Calculated properties

- OH-terminated a-SiO2 with 5.5 HCl/nm² adsorbed (rearranged structure), removal of one surface atom as SiCl4(g), 1.45 nm² cell: r²SCAN+rVV10 (remark: not checked against measurements; a rebuilt layer, which a real surface needn't reach; an upper bound; one patch of a glass that a learned potential made) ΔE_removal at the most favorable site found, with any ligands drawn from the surface 2.26 eV
- gas-phase reaction InCl2(OSiH3) → InCl(OSiH3) + Cl: CCSD(T)//PBE0-D3(BJ) (remark: not checked against measurements) BDE_298 356.0 kJ/mol
- Al7BN8 (space group Cm), substitutional yttrium impurity at the boron site, an ordered alloy, with the pure elements as reservoirs: HSE (remark: a hybrid suits this metal reservoir poorly; not checked against measurements) defect formation enthalpy with the Fermi energy at midgap -2.26 eV, thermodynamically stable charge state at EF = E_VBM + Eg/2 0.00 e, defect formation energy at the valence band maximum (q = 0) -2.26 eV
- O vacancy with an extra NH near the interface between amorphous InGaZnO4 and its amorphous SiO2 overlayer (structural model 2), 2.3 Å into the amorphous InGaZnO4 from interface 1: HISS (remark: one site in one model; the defect moves or rebonds away from this site; an unsure charge correction; a lower structure may be missing; not checked against measurements) energy needed to detach the bound NH as a free radical when the Fermi level lies at the conduction band minimum (CBM) of amorphous InGaZnO4 4.45 eV
- amorphous indium zinc oxide with an atomic In:Zn ratio of 1:3, Zn atom (bonded to 4 O; 3.67 Å from the defect) at an O vacancy holding one H (charge +1; as H on metal; the missing O was bonded to 1 In and 3 Zn; nearest metals Zn at 1.7 Å, In at 2.1 Å, Zn at 2.2 Å, Zn at 2.5 Å and Zn at 3.1 Å): r²SCAN (remark: not checked against measurements; a learned potential made the glass; without the cell's charged background, about 0.2 eV higher per unit of positive charge; with the core hole its sign may differ) initial-state Zn 1s binding energy relative to the average for zinc in the defect-free film -0.08 eV, defect-induced initial-state shift in the Zn 1s binding energy of the same atom -0.09 eV
- gas-phase reaction of PtCl2(CO) with CH3OH giving the oxidative-addition product PtH(CH3O)Cl2(CO): transition-state theory with Eckart tunneling on ωB97M-V//ωB97X-D3(BJ) (remark: this method missed its lab check on rates; may be far slower at low pressure; the pair may be trapped as a complex) log10 k at 100 °C (high-pressure limit, k in cm³ molecule⁻¹ s⁻¹) -25.7, log10 k at 200 °C (high-pressure limit, k in cm³ molecule⁻¹ s⁻¹) -23.3, log10 k at 300 °C (high-pressure limit, k in cm³ molecule⁻¹ s⁻¹) -21.7, log10 k at 400 °C (high-pressure limit, k in cm³ molecule⁻¹ s⁻¹) -20.5
- reaction cyclo[CH(SiH)CHCHCHCH]* → cyclo[CH(Si)CHCHCHCH]* + H* on Si-terminated hexagonal MoSi2(10-11): harmonic transition-state theory on RPBE//rev-vdW-DF2 log10 of the forward rate coefficient in s⁻¹ at 200 °C 11.9, log10 of the forward rate coefficient in s⁻¹ at 300 °C 12.0, log10 of the forward rate coefficient in s⁻¹ at 400 °C 12.2, log10 of the reverse rate coefficient in s⁻¹ per surface site at 300 °C, for unit coverages of the reacting species 7.7
- amorphous Si3N4 bearing 4.3 NH2 groups and 4.3 NH groups per square nanometer, surface Si atom (bonded to 3 N, and to Br of the adsorbate; 1.3 Å below the adsorbate-free surface's top heavy atom) beside reacted HfBr4 (split into Br3Hf (on N) and Br (on Si)), coverage 0.86 per nm²: r²SCAN ΔSCF on r²SCAN+rVV10 geometries (remark: its lab check passed, but had no case like this; one small patch, and a learned potential made the glass; the surface is metastable, as it has a lower form; other products may be lower) silicon 2p3/2 ionisation energy referred to the adsorbate-free surface's vacuum level after calibration against a single measured line 105.81 eV, Si 2p3/2 binding energy shift relative to the substrate peak 0.57 eV, initial-state contribution to the substrate-referenced silicon 2p3/2 binding-energy shift 0.44 eV, Si 2p3/2 XPS shift due to final-state effects, measured from the substrate's own peak 0.13 eV
- amorphous In-Ga-Zn oxide (In:Ga:Zn = 2:1:1), O atom (neighbours Ga at 1.97 Å (which has 5 O), Zn at 1.97 Å (4 O), In at 2.07 Å (4 O), In at 2.56 Å (4 O); 2.75 Å from the defect) at an O vacancy (charge +1; the missing O was bonded to 3 In and 1 Zn; nearest metals Zn at 1.9 Å, In at 2.0 Å, In at 2.4 Å, In at 2.7 Å and Zn at 3.5 Å): LAK on r²SCAN geometries (remark: not checked against measurements; a learned potential made the glass; this form is never the stable one in HSE06) A_iso(¹⁷O) -47.8 MHz, smallest-magnitude principal value of the ¹⁷O hyperfine tensor -35.0 MHz, oxygen-17 principal hyperfine parameter A of intermediate magnitude -35.0 MHz, ¹⁷O HFC tensor principal value of greatest magnitude -73.5 MHz
- gaseous BEt2Cl⁻, doublet, anion of: chlorodiethylborane: ωB97X-D3(BJ) (remark: the ion is at best metastable) highest Hirshfeld spin population on one ethyl ligand 0.16, net Hirshfeld spin population at the Cl site 0.09
- cluster of 4 W atoms on a MoS2 monolayer, unreacted with the surface: HSE06+D3(BJ)//r²SCAN+rVV10 (remark: the same calculation in r2SCAN+rVV10 missed its lab check; rests on an intact structure that is metastable against reacting with the surface; the flat form isn't level) energy of the heaped or upright form less the flat-lying form -0.88 eV
- oxygen vacancy in 5:1:6 amorphous In-Ga-Zn oxide (In:Ga:Zn cation ratio), mean over samples: HSE06 + transition-state theory with r²SCAN prefactors (remark: a learned potential made the glass; not checked against measurements) base-10 logarithm of the defect diffusivity in cm²/s at 100 °C, Fermi energy at the conduction band edge, with trapping at charge 0 -18.1, base-10 logarithm of the defect diffusivity in cm²/s at 200 °C, Fermi energy at the conduction band edge, with trapping at charge 0 -14.6, base-10 logarithm of the defect diffusivity in cm²/s at 300 °C, Fermi energy at the conduction band edge, with trapping at charge 0 -12.3, base-10 logarithm of the defect diffusivity in cm²/s at 400 °C, Fermi energy at the conduction band edge, with trapping at charge 0 -10.7
- amorphous HfO2 bearing 6.7 fluorine atoms per square nanometer, surface Hf atom (bonded to 6 O and F; 3.5 Å below the surface's top heavy atom; one of 2 alike): r²SCAN ΔSCF on r²SCAN+rVV10 geometries (remark: its lab check passed, but had no case like this; one small patch, and a learned potential made the glass; the surface is metastable, as it has a lower form; less sure for a transition metal in a compound) Hf 4f7/2 binding energy shift relative to the substrate peak 0.46 eV, initial-state contribution to the substrate-referenced hafnium 4f7/2 binding-energy shift 0.36 eV, Hf 4f7/2 XPS shift due to final-state effects, measured from the substrate's own peak 0.10 eV
- gaseous Zn(SiH3)2, name: bis(silyl)zinc: binary-encounter-Bethe (BEB) theory on Hartree-Fock orbitals with an ωB97M-V threshold (remark: not checked against measurements) total cross section for ionization by electron impact at 10 eV 0.298 Å², total cross section for ionization by electron impact at 12 eV 0.865 Å², total cross section for ionization by electron impact at 15 eV 2.77 Å², total cross section for ionization by electron impact at 20 eV 5.80 Å², total cross section for ionization by electron impact at 30 eV 9.65 Å², total cross section for ionization by electron impact at 50 eV 12.0 Å²
- gas-phase dissociation GeMe2I2⁺ (rearranged) → GeMeI2 + CH3⁺: ωB97M-V//ωB97X-D3(BJ) (remark: not checked against measurements) energy change on dissociation at 0 K 4.21 eV
- amorphous indium gallium zinc oxide (In:Ga:Zn = 1:3:6 in atomic ratio) with interstitial hydrogen, mean over sites: HSE (remark: a learned potential made the glass; not checked against measurements; only 16 of 32 sites gave a value; a larger cell would probably lower r2SCAN's barrier at some sites) minimum barrier for a single hop converting M–H to hydroxyl, q = -1 1.25 eV
- the reaction CH2CHC* → CH2CC* + H* on Al-terminated Al3Ti(110): rev-vdW-DF2 length of the breaking C-H bond in the transition state 1.65 Å, absolute value of the transition-state imaginary frequency, frozen slab 690 cm⁻¹, Q_ads^TS (Bader, net) -2.59 e, ΔZPE‡ (forward) -0.18 eV
- solid Cu(tfac)2, molecular crystal, space group P-1, 1 formula unit per primitive cell: r²SCAN+rVV10//rev-vdW-DF2 (remark: the same calculation in rev-vdW-DF2 missed its lab check on differences between like compounds; melting and decomposition are ignored; a very soft mode may overstate the entropy and pressure) log₁₀[p_vap(25 °C)/Pa] -6.5, log₁₀[p_vap(75 °C)/Pa] -2.9, log₁₀[p_vap(125 °C)/Pa] -0.3, log₁₀[p_vap(175 °C)/Pa] 1.8, sublimation temperature at 1 Torr vapor pressure 457 K
- amorphous indium gallium oxide with an atomic In:Ga ratio of 1:2, O atom (bonded to 3 Ga; 3.81 Å from the defect) (the higher in coupling of 2 such) at an O vacancy holding two H (charge 0; as two H on metals; the missing O was bonded to 4 Ga; nearest metals Ga at 1.6 Å, Ga at 2.1 Å, Ga at 2.3 Å, Ga at 2.3 Å and Ga at 3.2 Å): HSE06 on r²SCAN geometries (remark: such values missed their lab check; a learned potential made the glass) ¹⁷O quadrupole coupling constant (C_Q) 5.90 MHz
- dissociation of [Co(NH3)(H2O)5]³⁺ into [Co(NH3)(OH)(H2O)4]²⁺ and H⁺ in water: ωB97M-V/SMD//B3LYP-D4 with 12 explicit outer waters plus a DLPNO-CCSD(T) correction found without them (remark: the same calculation in ωB97M-V/SMD missed its lab check; the method's mean absolute error on like measurements is 1.9 log units; a large T1 diagnostic) acid ionization constant (pK_a) at 25 °C 1.1
- RuO3(OH) adsorbed on the Ru (10-11) facet: rev-vdW-DF2 (remark: a bond is so stretched that an adsorbate may be little more than its pieces) shortest adsorbate-surface Ru-Ru bond length 2.55 Å, shortest adsorbate-to-substrate O–Ru bond distance 1.86 Å, longest ruthenium-oxygen bond length in the adsorbate 2.08 Å, d(O–H) in the adsorbate 0.98 Å
- Rh in place of one Ni atom 0.3 Å below the Ni/Si-terminated NiSi(111) surface, axes b < a < c: RPBE on rescaled rev-vdW-DF2 geometries (remark: the same calculation in rev-vdW-DF2 missed its lab check on pure metals) reaction energy for substituting Rh for Ni, consuming solid Rh and forming ferromagnetic solid Ni -0.71 eV, impurity segregation energy, E(this site) − E(same site type 4.0 Å deep) -0.19 eV
- anatase titanium dioxide (space group I41/amd), vacancy-vacancy pair (V_Ti–V_O), charge -1, spin 1/2, about Cs symmetry, nucleus: O with 3 Ti at 1.93 to 2.00 Å, 2.66 Å from the atom with the most spin, mean of 2 alike: DD-PBE0 on HSE06 geometries (remark: this charge is never the stable one) isotropic ¹⁷O hyperfine constant A_iso -10.1 MHz, b(¹⁷O) in A∥ = a + 2b -8.14 MHz, nuclear quadrupole coupling constant of ¹⁷O -1.15 MHz, local spin population from Voronoi analysis 0.048 electrons
- α-Al2O3(0001) (hydroxylated, bridging OH: 15.3 nm⁻²), band of the bend of OH bonded to two Al (the 3rd highest in wavenumber of 3 such; one mode per cell) at the reacting site after the step O-H* + SiMe3(NMe2) → O-SiMe3* + HNMe2, 1.4 nm² cell: r²SCAN+rVV10 (remark: such values missed their lab check in r2SCAN+rVV10; the product may have lower forms; less sure, as it couples to atoms that were held) band position (harmonic approximation) 761 cm⁻¹